Task: estimate the DFT-r2SCAN result for LiBaN$_2$ in Amm2, No. 38.
Answer: total magnetic moment per atom 0.0 μ_B/atom

Q: What does r2SCAN+rVV10 give for Sn4SiTe5 in P1?
A: The total magnetic moment per atom is 0.0 μ_B/atom.

Q: What does DFT-r2SCAN give for SiP$_2$ in Pnnm, No. 58?
A: The total magnetic moment per atom is 0.0 μ_B/atom.

Q: What does DFT-r2SCAN give for BaMg4Ag in Pmma?
A: The total magnetic moment per atom is 0.0 μ_B/atom.

Q: What does r2SCAN+rVV10 give for Mg6As3P in Ia-3?
A: The total magnetic moment per atom is 0.0 μ_B/atom.

Task: estimate the DFT-r2SCAN result for Sc$_2$HfTaOs$_4$ in P4/mmm, No. 123.
Answer: total magnetic moment per atom 0.0 μ_B/atom

Task: estimate the DFT-r2SCAN result for HfZrOs$_2$ in P4/mmm, No. 123.
Answer: total magnetic moment per atom 0.0 μ_B/atom

Q: What does DFT-r2SCAN give for Sr$_4$Ga$_{10}$Ge$_{13}$ in I-43m, No. 217?
A: The total magnetic moment per atom is 0.0 μ_B/atom.

Q: What does r2SCAN+rVV10 give for Nd$_3$Th in Pm-3m, No. 221 (remark: 4f moments left out)?
A: The total magnetic moment per atom is 0.0 μ_B/atom.

Q: What does DFT-r2SCAN give for PbGe$_5$O$_{12}$ in P-31m, No. 162?
A: The total magnetic moment per atom is 0.0 μ_B/atom.

Task: estimate the DFT-r2SCAN result for BeScAlTiO$_6$ in P2$_1$/c, No. 14.
Answer: total magnetic moment per atom 0.0 μ_B/atom

Q: What does DFT-r2SCAN give for W$_2$OsIr in Pmm2, No. 25?
A: The total magnetic moment per atom is 0.0 μ_B/atom.

Task: estimate the DFT-r2SCAN result for LiLaMg$_2$ in P4$_2$/mmc, No. 131.
Answer: total magnetic moment per atom 0.0 μ_B/atom

Q: What does DFT-r2SCAN give for CsUO$_3$ in Pm-3m, No. 221?
A: The total magnetic moment per atom is 0.0 μ_B/atom.

Task: estimate the DFT-r2SCAN result for Ta$_5$CuGe$_2$ in I4/mcm, No. 140.
Answer: total magnetic moment per atom 0.0 μ_B/atom

Task: estimate the DFT-r2SCAN result for Heusler Co2ZrSn in Fm-3m.
Answer: total magnetic moment per atom 0.5 μ_B/atom
Experimentally, it has a saturation moment per atom of 0.378 μB (at 4.2 or 5 K).